Computed values

r2SCAN gives the (1-32) face of NaAg15Al16Se8S24 (P1) an E_surf of 0.52 J/m². r²SCAN+rVV10 predicts that the (001) face of Sn15GeH64 (P1) has an E_surf of 0.09 J/m². r2SCAN gives the (110) face of Hf24Si15Sb (Imm2) an E_surf of 2.09 J/m². r²SCAN+rVV10 predicts that the (211) face of CuV2Te4 (Fd-3m) has an E_surf of 0.67 J/m². r2SCAN gives the (1-10) face of Sc3Ni2 (P-1) (no spin) (remark: perhaps lowered by a distortion) an E_surf of 1.38 J/m². r2SCAN gives the (102) face of Ti2Ge3Si (Pmma) an E_surf of 1.26 J/m². r2SCAN gives the (10-11) face of MgZr3Ni8 (R3m) (no spin) an E_surf of 2.14 J/m². r2SCAN predicts that the (310) surface of Zr2Ni2Ag (P4/mbm) (no spin) has an E_surf of 1.91 J/m². r2SCAN predicts that the (01-1) surface of Be8Cd8Si16As31P (P1) (remark: may be polar) has an E_surf of 0.91 J/m². r²SCAN+rVV10 gives the (331) surface of ScRhTe (F-43m) (remark: may be polar) an E_surf of 1.49 J/m². r²SCAN+rVV10 predicts that the (01-18) surface of ZnInAsTe (R3m) has an E_surf of 0.58 J/m². r2SCAN gives the (001) face of CoAl4 (Imma) (no spin) an E_surf of 1.30 J/m². r2SCAN predicts that the (001) face of Sc2NbCrC3 (Cmcm) (no spin) has an E_surf of 1.65 J/m². r2SCAN gives the (10-2) face of Zr9O2N4 (C2/m) an E_surf of 1.81 J/m². r2SCAN gives the (100) face of ZrFe4Al8 (I4/mmm) an E_surf of 1.76 J/m². r²SCAN+rVV10 gives the (102) face of chalcopyrite-type CuPN2 an E_surf of 1.93 J/m².